Simulation summary

U3ZrN4Se2 [P-3m1]
functional: DFT (r2SCAN)
density: 9.71 g/cm³
energy above competing phases: 25 meV/atom
cohesive energy: 6.44 eV/atom
states at Fermi level: 0.50 per eV per atom

CrZrOF5 [Cmcm]
functional: DFT (PBE)
volume: 16 Å³ per atom

Mg2MnH7 [Cmme]
functional: DFT (r2SCAN)
volume: 7 Å³ per atom

MnVO4 [I41md]
functional: r2SCAN+rVV10
largest atomic moment: 2.61 μB
magnetisation: 0.82 T
size of the spin polarisation at Fermi level: 100 %
lead of parallel spins over the best other order: 14 meV per magnetic atom

Pd2Sb [Pnma]
functional: DFT (r2SCAN)
formation energy: -0.4 eV per atom

Cs2Sr2BiAs [P4mm], temperature: 300
functional: Boltzmann equation in PET-MAD, on a structure that the potential relaxed and DFT didn't
share of the lattice thermal conductivity that is tunnelling between modes at 300 K by the Boltzmann equation in a learned potential: 6 %
share of the heat-carrying phonons' scattering that is by four-phonon collisions at 300 K by the Boltzmann equation in a learned potential: 15 %
free path beyond which half of the heat is carried at 300 K by the Boltzmann equation in a learned potential: 10.1 nm
lattice thermal conductivity along a at 300 K by the Boltzmann equation in a learned potential: 1.04 W/(m K)
lattice thermal conductivity along b at 300 K by the Boltzmann equation in a learned potential: 1.04 W/(m K)
lattice thermal conductivity along c at 300 K by the Boltzmann equation in a learned potential: 0.48 W/(m K)

ScZr3N5 [Cm]
functional: hybrid DFT (HSE06)
theoretical band gap: 2.4 eV

Na2LiVO4 [Pc]
functional: hybrid DFT (HSE06)
theoretical least direct gap: 5.69 eV

KTaWO6 [P41]
functional: DFT (r2SCAN)
volume: 16 Å³ per atom

Li2MnTeSe [P42mc]
functional: DFT (r2SCAN)
largest atomic moment: 4.31 μB
magnetisation: 0.00 T
lead of parallel spins over the best other order: -69 meV per magnetic atom

IrGeBi3Br2 [Cm]
functional: DFT (PBE)
theoretical least direct gap: 0.91 eV

HgHfF6 [R-3]
functional: hybrid DFT (HSE06)
theoretical band gap: 5.7 eV